Within r2SCAN+rVV10, Pt₃S₂Se₄ (space group C2/m, no. 12) is found to have a density of states within about 0.2 eV of the Fermi level of 0.119 states/eV per atom.
WP2 (space group I4/mmm) was studied in PBE+D3(BJ), where its density of states within about 0.2 eV of the Fermi level equals 0.531 states/eV per atom and its mean Fermi velocity equals 6.955 10⁵ m/s.
TiNb₃O₈ (space group Cmmm, no. 65) was studied in SevenNet-0 (machine-learned potential), where its volume equals 11.9 Å³ per atom.
WTi3O8 (space group Cmmm) was studied in RPBE, where its volume equals 11.1 Å³ per atom.
AlInO₃ (space group R3c, no. 161) (+1% (10-10) biaxial strain, out-of-plane dimension fixed) was studied in DFT-PBE, where its computed smallest direct gap equals 2.187 eV.
Within DFT-PBEsol, rock-salt PbTe (space group Fm-3m, no. 225) (under biaxial strain of +1% in the (001) plane) is found to have an energy relative to the unstrained cell of 2.569 meV/atom and a mean in-plane stress, positive in tension of 1.212 GPa.
Within DFT-PBEsol, Rh₅B₄ (space group P6₃/mmc, no. 194) (uniaxial strain ε = +2% along [11-20]) is found to have a mean transverse strain of -0.801 %.
TaWMoP3 (space group Cm) (-2% biaxial strain in the (100) plane) was studied in DFT-PBE, where its lattice constant a equals 8.692 Å, its lattice constant b equals 3.202 Å, its lattice constant c equals 6.403 Å, its density equals 10.49 g/cm³, its mean distance to the nearest neighbour equals 2.441 Å and its shortest distance from P to its first shell of neighbours equals 2.422 Å.
ordered Hf₀.₅Zr₀.₅N (space group P-6m2, no. 187) (under biaxial strain of +2.25% in the (10-10) plane) was studied in vdW-DF-C09 (remark: doubtful), where its mean Fermi velocity equals 4.754 10⁵ m/s.
Within DFT (LDA), Zn₂SnMgO₄ (space group Cm, no. 8) (uniaxial strain ε = +4.5% along [001]) is found to have a volume of 12.2 Å³ per atom.
Within PBE+rVV10L, Zn₂NBr (space group P3m1, no. 156) (remark: without LO-TO splitting) is found to have a highest zone-center phonon frequency of 576 cm⁻¹.
LaNbO4 (space group P-4m2) was studied in DFT-PBE, where its formation energy equals -2.74 eV per atom.
Al₂NiTa (space group I4/mmm, no. 139) (under 4.5 GPa pressure) was studied in DFT-r2SCAN, where its density of states within about 0.2 eV of the Fermi level equals 0.742 states/eV per atom and its mean Fermi velocity equals 2.878 10⁵ m/s.
GaRbF₄ (space group I-4m2, no. 119) was studied in DFT (LDA), where its formation energy equals -2.82 eV per atom.
Within PBE+D3(BJ), 3R-MoSSe (space group R3m) (+3% uniaxial strain along [11-20], other dimensions held) is found to have a lowest optical phonon at the zone centre (negative if imaginary) of 202.1 cm⁻¹.
ordered Ge₀.₂₅Si₀.₇₅ (space group R3m, no. 160) (under biaxial strain of -1.5% in the (0001) plane) was studied in Tersoff (force field), where its energy relative to the unstrained cell equals 6.154 meV/atom and its mean in-plane stress, positive in tension equals -3.241 GPa.
An ultrathin sheet of InS (constrained to the InSe lattice) was studied in DFT-HSE06, where its electron affinity equals 4.79 eV.
Within GLLB-SC, ordered AlP₀.₅As₀.₅ (space group P3m1, no. 156) ([0001]–[1-100] shear strain: +3.6%) is found to have a hole mass (harmonic mean over directions) of 0.411 m_e.
ordered Ga₀.₅Al₀.₅P₀.₅As₀.₅ (space group Pmm2, no. 25) (uniaxial strain ε = -2.4% along [010]) was studied in GFN1-xTB (tight binding), where its volume equals 22.0 Å³ per atom.
AlScLa₂O₆ (space group R-3, no. 148) (under biaxial strain of +1.6% in the (0001) plane) was studied in SCAN, where its volume equals 12.3 Å³ per atom.
MoReO₆ (space group P4/mnc, no. 128) was studied in DFT (LDA), where its volume equals 13.1 Å³ per atom.
Within GW (G0W0 from PBEsol), ordered Hf₀.₂₅Ti₀.₇₅O₂ (space group P-4m2, no. 115) is found to have a computed band gap of 3.74 eV.
cubic perovskite MnLaO₃ was studied in WC, where its density of states within about 0.2 eV of the Fermi level equals 0.233 states/eV per atom, its spin polarisation near the Fermi level equals -26.86 % and its largest spin moment on one atom equals 2.827 μB. In experiments on MnLaO3 (orthorhombic, Pnma), the ordered moment is 3.7 μB (for Mn, 4.2 K).
Within HSE06@PBE, tetragonal HfO₂ (under biaxial strain of -3% in the (001) plane) is found to have a computed smallest direct gap of 6.570 eV. Measurements on unstrained HfO2 (phase not stated) find a smallest direct gap of 5.9 eV.